DFT results

Zn7Cu (Fmmm), -3% biaxial strain in the (010) plane; SevenNet-l3i5 (machine-learned potential); energy relative to the unstrained cell 6.544 meV/atom; mean in-plane stress, positive in tension -2.557 GPa
triclinic Zn4Hg4SeSTe6 (P1, triclinic), +2.4% biaxial strain in the (001) plane; r2SCAN; energy relative to the unstrained cell 8.286 meV/atom; mean in-plane stress, positive in tension 1.849 GPa
double perovskite ZnUBa2O6, +1.5% biaxial strain in the (001) plane; r²SCAN+rVV10; energy relative to the unstrained cell 3.358 meV/atom; mean in-plane stress, positive in tension 2.368 GPa
monoclinic Ni4CuCo3 (Cm, monoclinic), +3% biaxial strain in the (001) plane; MACE-MPA-0 (machine-learned potential); energy relative to the unstrained cell 22.85 meV/atom; mean in-plane stress, positive in tension 10.37 GPa
magnesium scandium sulfide thiospinel, +1.5% uniaxial strain along [001]; PBEsol; energy relative to the unstrained cell 0.611 meV/atom; uniaxial stress, positive in tension 0.673 GPa
tetragonal SnFe7 (I4/mmm, tetragonal), -3% uniaxial strain along [001]; PET-OMat-S (machine-learned potential); energy relative to the unstrained cell 2.353 meV/atom; uniaxial stress, positive in tension -2.078 GPa
orthorhombic Au5Mn (Pmmn, orthorhombic), -1.2% biaxial strain in the (100) plane; SevenNet-0 (machine-learned potential); energy relative to the unstrained cell 0.747 meV/atom; mean in-plane stress, positive in tension -0.564 GPa
cubic CsPbCl3 (Pm-3m), +3% uniaxial strain along [110]; r2SCAN; energy relative to the unstrained cell 1.736 meV/atom; uniaxial stress, positive in tension 0.564 GPa
Sr2Cu2O5 (Pbam), +2.4% uniaxial strain along [100]; HSE06; energy relative to the unstrained cell 2.736 meV/atom; uniaxial stress, positive in tension 2.908 GPa
tetragonal Ir8Ru (I4/mmm, tetragonal), +3% uniaxial strain along [100]; GFN1-xTB (tight binding); energy relative to the unstrained cell 11.06 meV/atom; uniaxial stress, positive in tension 6.840 GPa
cubic Co7Mn (Fm-3m, cubic), +2% biaxial strain in the (001) plane, other dimensions held; PBEsol (remark: doubtful); energy relative to the unstrained cell 11.19 meV/atom
tetragonal W5Ta4Hf (P4/mmm, tetragonal), +1.2% shear strain between [100] and [001]; PET-OMAD-S (machine-learned potential); energy relative to the unstrained cell 0.409 meV/atom; shear stress 0.653 GPa
monoclinic Ta2ScLuO8 (P2, monoclinic), +1.5% biaxial strain in the (100) plane; MACE-MPA-0 (machine-learned potential); energy relative to the unstrained cell 3.601 meV/atom; mean in-plane stress, positive in tension 3.141 GPa
hexagonal SnCu2Zr (P6_3/mmc, hexagonal), -2.4% biaxial strain in the (0001) plane; PET-OMat-S (machine-learned potential); energy relative to the unstrained cell 14.75 meV/atom; mean in-plane stress, positive in tension -5.825 GPa
Cu3PSe4 (Pmn21), -3% biaxial strain in the (001) plane, other dimensions held; PET-OMat-S (machine-learned potential); energy relative to the unstrained cell 19.01 meV/atom; mean in-plane stress, positive in tension -5.127 GPa
Cd6S2Se3Te (Pm), +1.6% uniaxial strain along [001]; Stillinger-Weber (force field); energy relative to the unstrained cell 1.974 meV/atom; uniaxial stress, positive in tension 1.404 GPa